Calculated properties

Formula & Space group & System & Theory & Lowest optical phonon at the zone centre (negative if imaginary) [cm⁻¹] \\
\hline
intermetallic Ag$_{2}$CuIn & P3m1 & - & MACE-MPA-0 (machine-learned potential) & 52.27 \\
ordered GeS$_{0.5}$Se$_{0.5}$ & - & isolated sheet & DFT (PBEsol) & 74.91 \\